At the rev-vdW-DF2 level, (CH3)2NNH2 adsorbed on Ru(0001) already carrying 2.0 CH2CHCHCH2 adsorbates per square nanometre (1.02 nm² cell) shows a minimum adsorbate–surface N–Ru distance of 2.20 Å, a d_max(C-N) within the adsorbate of 1.48 Å and a N-N bond length of the adsorbed species of 1.48 Å.